First-principles data

| compound | case | method | remark | result |
|---|---|---|---|---|
| zero-bias MIM junction of FE Hf₀.₅Zr₀.₅O₂(001) (Pca2_1) with Ni(110) on both sides | 8 cation layers thick, ordered alloy, fcc Ni strained to match the film, abrupt interfaces, single domain, polarization relative to cubic fluorite | LDA on r2SCAN+rVV10 geometries | the same calculation in HSE06 missed its lab check | electron SBH at the interface on the head side of the polarization vector 2.37 eV; hole barrier Φh at the interface with positive bound polarization charge 1.64 eV |
| polar o-phase (Pca21) Hf₀.₅Zr₀.₅O₂(001) with RuAl(110) top and bottom contacts shorted together | 8 cation planes thick, ordered alloy, CsCl-type RuAl strained to the film, abrupt single-domain model, polarization referenced to cubic fluorite, 1/2 O added per outermost cation at the top interface, P pointing away from the top interface | TASK on r2SCAN+rVV10 geometries | the same calculation in HSE06 missed its lab check | electron injection barrier at the electrode from which the polarization points away 2.03 eV; electron SBH at the interface on the head side of the polarization vector 2.04 eV; hole Schottky barrier height with polarization pointing away from the interface 3.32 eV; hole barrier Φh at the interface with positive bound polarization charge 3.30 eV |